Simulation summary

According to r2SCAN+rVV10, KAg$_{3}$Po$_{2}$ [#12] has a formation energy per atom of -0.31 eV/atom.
At the r2SCAN+rVV10 level, AgVO$_{3}$·H$_{2}$O [#62] shows a formation energy per atom of -1.52 eV/atom.
At the r2SCAN+rVV10 level, KCaPrBr$_{6}$ [#163] shows a formation energy per atom of -2.15 eV/atom.
At the DFT (r2SCAN) level, Sr$_{2}$PtCuN [#123] shows a formation energy per atom of -0.61 eV/atom.
According to DFT (r2SCAN), PdCu$_{3}$Au$_{3}$ [#148] has a formation energy per atom of -0.07 eV/atom.
At the r2SCAN+U level, La2Ti3VO10 [C222] shows a formation energy per atom of -3.36 eV/atom.
According to DFT (r2SCAN), Ra$_{2}$OsH$_{6}$ [#225] has a formation energy per atom of -0.57 eV/atom.
According to DFT (r2SCAN), Pt2Ag2B [P4/mbm] has a formation energy per atom of -0.19 eV/atom.
At the DFT (r2SCAN) level, CaMg$_{8}$Ni$_{4}$ [#139] shows a formation energy per atom of -0.07 eV/atom.
According to DFT (r2SCAN), Ag$_{14}$ZnAl [#38] has a formation energy per atom of -0.01 eV/atom.
According to r2SCAN+rVV10, C13H11N3O2 [Cc] has a formation energy per atom of -0.01 eV/atom.
At the DFT (r2SCAN) level, MnRh$_{2}$Zn [#225] shows a formation energy per atom of -0.46 eV/atom.
According to DFT (r2SCAN), Sr$_{2}$Pd$_{3}$AgZn$_{4}$ [#115] has a formation energy per atom of -0.50 eV/atom.
According to DFT (r2SCAN), Cu$_{4}$Zr$_{7}$S$_{16}$ [#160] has a formation energy per atom of -1.46 eV/atom.
At the r2SCAN+rVV10 level, AuSn$_{2}$GeTe$_{4}$ [#10] shows a formation energy per atom of -0.13 eV/atom.
At the DFT (r2SCAN) level, Nb$_{2}$Mn$_{21}$C$_{6}$ [#225] shows a formation energy per atom of 0.00 eV/atom.
According to DFT (r2SCAN), Th$_{3}$Au$_{4}$ [#148] has a formation energy per atom of -0.72 eV/atom.
At the r2SCAN+rVV10 level, Ba$_{2}$PAt [#166] shows a formation energy per atom of -1.61 eV/atom.
At the DFT (r2SCAN) level, Mg2Co5ZnB2 (magnesium cobalt zinc boride) [P4/mbm, #127] shows a formation energy per atom of -0.10 eV/atom.
According to r2SCAN+rVV10, C13H10F3N3O2 [P-1] has a formation energy per atom of -0.32 eV/atom.
At the DFT (r2SCAN) level, Y$_{3}$Mg$_{2}$AgAu$_{3}$ [#38] shows a formation energy per atom of -0.72 eV/atom.
According to DFT (r2SCAN), Sc$_{7}$Ga$_{2}$Te$_{2}$ [#44] has a formation energy per atom of -0.80 eV/atom.
At the DFT (r2SCAN) level, SrCa$_{3}$Ru$_{2}$O$_{8}$ [#45] shows a formation energy per atom of -2.36 eV/atom.
According to DFT (r2SCAN), Ca$_{4}$Zn$_{3}$Si [#25] has a formation energy per atom of -0.34 eV/atom.